## CuMn2InS4 (I-42m)
r2SCAN+rVV10 results
remark: doubtful: it includes the strain energy of another functional's geometry
formation enthalpy: -0.91 eV atom⁻¹

## AlWTiHf2N5 (No. 44)
WC results
electronic density of states near the Fermi level (within about 0.2 eV): 0.371 states/eV per atom